GaB4As2P2Sb in P1 / PET-OMAD-S (machine-learned potential) / GH 87.82 GPa / Young's modulus (Voigt–Reuss–Hill average) 212.3 GPa / Γ-point frequency of the computational cell's topmost phonon branch 720.5 cm⁻¹ / ΔE_mix vs. I4̄ GaB₄P₄Sb and I4̄ GaB₄As₄Sb 1.732 meV atom⁻¹ / polycrystalline Poisson's ratio ν (Hill average) 0.209 / empirical Vickers hardness estimate 13.26 GPa
ordered Ga₀.₄Al₀.₆As₀.₄Sb₀.₆ in R3m, rhombohedral / DFT-PBEsol / GH 31.33 GPa / Young's modulus (Voigt–Reuss–Hill average) 79.65 GPa / elastic modulus C11 103.1 GPa / elastic modulus C12 38.57 GPa / elastic modulus C13 30.78 GPa / elastic modulus C33 115.7 GPa
GaP in P4₂/mnm, tetragonal / DFT-PBEsol / GH 37.55 GPa / Young's modulus (Voigt–Reuss–Hill average) 96.98 GPa / elastic modulus C11 113.7 GPa / elastic modulus C12 61.78 GPa / elastic modulus C13 46.26 GPa / elastic modulus C33 164.6 GPa; vs lab value: GaP (F-43m): Young's modulus = 140 GPa; GaP (zincblende, F-43m): shear modulus = 58 GPa (isotropic polycrystal average)
Ta5Pt in Cmmm / MACE-MPA-0 (machine-learned potential) / GH 61.15 GPa / Young's modulus (Voigt–Reuss–Hill average) 168.2 GPa / Γ-point frequency of the computational cell's topmost phonon branch 159.3 cm⁻¹ / polycrystalline Poisson's ratio ν (Hill average) 0.375 / polycrystalline longitudinal sound velocity 4.226 km s⁻¹ / transverse wave speed cT in a polycrystalline solid 1.890 km s⁻¹
chalcopyrite ZnGeAs₂ in I4̄2d, tetragonal / DFT-PBEsol / GH 39.94 GPa / Young's modulus (Voigt–Reuss–Hill average) 100.3 GPa / elastic modulus C11 104.7 GPa / elastic modulus C12 50.13 GPa / elastic modulus C13 50.32 GPa / elastic modulus C33 104.4 GPa
Ti₂Ta₂Ru₃Cu in R3m, rhombohedral / MACE-MPA-0 (machine-learned potential) / GH 24.22 GPa / Young's modulus (Voigt–Reuss–Hill average) 69.65 GPa / elastic modulus C11 263.7 GPa / elastic modulus C12 170.2 GPa / elastic modulus C13 136.2 GPa / elastic modulus C33 270.6 GPa
Ca₃In₂As₄ in C2/m, monoclinic / PET-OMat-S (machine-learned potential) / GH 21.08 GPa / Young's modulus (Voigt–Reuss–Hill average) 52.45 GPa / Γ-point frequency of the computational cell's topmost phonon branch 215.4 cm⁻¹ / polycrystalline Poisson's ratio ν (Hill average) 0.244 / polycrystalline longitudinal sound velocity 3.862 km s⁻¹ / transverse wave speed cT in a polycrystalline solid 2.246 km s⁻¹
CaGa₂Al in Pnma, orthorhombic / SevenNet-0 (machine-learned potential) / GH 16.20 GPa / Young's modulus (Voigt–Reuss–Hill average) 43.97 GPa / polycrystalline Poisson's ratio ν (Hill average) 0.357 / polycrystalline longitudinal sound velocity 4.282 km s⁻¹ / transverse wave speed cT in a polycrystalline solid 2.019 km s⁻¹ / θD^el 243.0 K
ordered Mg₀.₇₅Hg₀.₂₅Te₀.₅Se₀.₅ in Cmm2, orthorhombic / DFT-HSE06 / GH 15.35 GPa / Young's modulus (Voigt–Reuss–Hill average) 41.09 GPa / ΔE_mix vs. P4̄3m Mg₃HgTe₄ and P4̄3m Mg₃HgSe₄ 15.80 meV atom⁻¹ / polycrystalline Poisson's ratio ν (Hill average) 0.339 / polycrystalline longitudinal sound velocity 3.664 km s⁻¹ / transverse wave speed cT in a polycrystalline solid 1.809 km s⁻¹
ordered MgAl₁.₅Ga₀.₅S₂Se₂ in P1, triclinic / PET-OMAD-S (machine-learned potential) / GH 19.83 GPa / Young's modulus (Voigt–Reuss–Hill average) 50.60 GPa / Γ-point frequency of the computational cell's topmost phonon branch 432.4 cm⁻¹ / ΔE_mix vs. P1 MgGa₂S₂Se₂ and P1 MgAl₂S₂Se₂ 1.102 meV atom⁻¹ / polycrystalline Poisson's ratio ν (Hill average) 0.276 / polycrystalline longitudinal sound velocity 4.426 km s⁻¹
MgPo in F4̄3m, cubic / DFT-HSE06 / GH 11.31 GPa / Young's modulus (Voigt–Reuss–Hill average) 30.35 GPa / elastic modulus C11 41.22 GPa / elastic modulus C12 27.25 GPa / elastic modulus C44 15.63 GPa / polycrystalline Poisson's ratio ν (Hill average) 0.341
TlAlSe₂ in I4/mcm, tetragonal / r²SCAN+rVV10 / GH 18.26 GPa / Young's modulus (Voigt–Reuss–Hill average) 46.74 GPa / elastic modulus C11 54.22 GPa / elastic modulus C12 21.55 GPa / elastic modulus C13 18.63 GPa / elastic modulus C33 102.7 GPa
Ba2Fe3CuGa10 in Cm / PET-OMat-S (machine-learned potential) / GH 32.65 GPa / Young's modulus (Voigt–Reuss–Hill average) 80.87 GPa / Γ-point frequency of the computational cell's topmost phonon branch 311.9 cm⁻¹ / ΔE_mix vs. Immm BaFe₂Ga₅ and Immm BaCu₂Ga₅ 0.780 meV atom⁻¹ / polycrystalline Poisson's ratio ν (Hill average) 0.239 / polycrystalline longitudinal sound velocity 3.838 km s⁻¹
ordered In₀.₅Ga₀.₅As₀.₂₅Sb₀.₇₅ in P3m1, trigonal / DFT-PBEsol / GH 23.15 GPa / Young's modulus (Voigt–Reuss–Hill average) 59.76 GPa / elastic modulus C11 77.62 GPa / elastic modulus C12 34.19 GPa / elastic modulus C13 25.88 GPa / elastic modulus C33 102.6 GPa
Sc₆O₅ in C2/m, monoclinic / SevenNet-l3i5 (machine-learned potential) / GH 68.03 GPa / Young's modulus (Voigt–Reuss–Hill average) 177.5 GPa / Γ-point frequency of the computational cell's topmost phonon branch 457.6 cm⁻¹ / polycrystalline Poisson's ratio ν (Hill average) 0.305 / polycrystalline longitudinal sound velocity 7.518 km s⁻¹ / transverse wave speed cT in a polycrystalline solid 3.983 km s⁻¹
Sr₂PdNi₃As₄ in P4̄m2, tetragonal / MACE-MPA-0 (machine-learned potential) / GH 37.19 GPa / Young's modulus (Voigt–Reuss–Hill average) 96.76 GPa / elastic modulus C11 133.6 GPa / elastic modulus C12 45.71 GPa / elastic modulus C13 59.10 GPa / elastic modulus C33 134.6 GPa
ordered Cs₁.₅K₀.₅ScInO₄ in C2/m, monoclinic / SevenNet-l3i5 (machine-learned potential) / GH 41.80 GPa / Young's modulus (Voigt–Reuss–Hill average) 107.6 GPa / Γ-point frequency of the computational cell's topmost phonon branch 486.1 cm⁻¹ / ΔE_mix vs. P2/m K₂ScInO₄ and P2/m Cs₂ScInO₄ 14.78 meV atom⁻¹ / polycrystalline Poisson's ratio ν (Hill average) 0.287 / polycrystalline longitudinal sound velocity 5.017 km s⁻¹
In6Se3S5 in Cm / PET-MAD-S 1.6 (machine-learned potential) / GH 14.15 GPa / Young's modulus (Voigt–Reuss–Hill average) 39.21 GPa / Γ-point frequency of the computational cell's topmost phonon branch 266.3 cm⁻¹ / ΔE_mix vs. Fd3̄m In₃S₄ and Fd3̄m In₃Se₄ 7.210 meV atom⁻¹ / polycrystalline Poisson's ratio ν (Hill average) 0.386 / polycrystalline longitudinal sound velocity 3.873 km s⁻¹
Ru2Rh3Co5 in P3m1 / PET-OMat-S (machine-learned potential) / GH 111.2 GPa / Young's modulus (Voigt–Reuss–Hill average) 281.1 GPa / elastic modulus C11 367.7 GPa / elastic modulus C12 122.7 GPa / elastic modulus C13 108.9 GPa / elastic modulus C33 374.7 GPa
ZrTa₂N₄ in Cmcm, orthorhombic / MACE-MPA-0 (machine-learned potential) / GH 108.5 GPa / Young's modulus (Voigt–Reuss–Hill average) 285.2 GPa / polycrystalline Poisson's ratio ν (Hill average) 0.315
CsLiMgS₂ in I4̄m2, tetragonal / PET-OMAD-S (machine-learned potential) / GH 19.43 GPa / Young's modulus (Voigt–Reuss–Hill average) 47.07 GPa / elastic modulus C11 64.15 GPa / elastic modulus C12 8.29 GPa / elastic modulus C13 13.96 GPa / elastic modulus C33 45.58 GPa
BaSrGe4Sb4 in P2/m / DFT-PBEsol / GH 27.82 GPa / Young's modulus (Voigt–Reuss–Hill average) 69.34 GPa / Γ-point frequency of the computational cell's topmost phonon branch 174.8 cm⁻¹ / ΔE_mix vs. R3̄m SrGe₂Sb₂ and R3̄m BaGe₂Sb₂ -0.193 meV atom⁻¹ / polycrystalline Poisson's ratio ν (Hill average) 0.246 / polycrystalline longitudinal sound velocity 3.750 km s⁻¹
PtNi₃Al₄ in I4/mmm, tetragonal / PET-OMat-S (machine-learned potential) / GH 57.65 GPa / Young's modulus (Voigt–Reuss–Hill average) 154.8 GPa / elastic modulus C11 272.0 GPa / elastic modulus C12 66.28 GPa / elastic modulus C13 150.4 GPa / elastic modulus C33 194.8 GPa
ScCuSe2 in P3m1 / MACE-MPA-0 (machine-learned potential) / GH 27.65 GPa / Young's modulus (Voigt–Reuss–Hill average) 72.83 GPa / elastic modulus C11 110.1 GPa / elastic modulus C12 51.80 GPa / elastic modulus C13 39.38 GPa / elastic modulus C33 115.8 GPa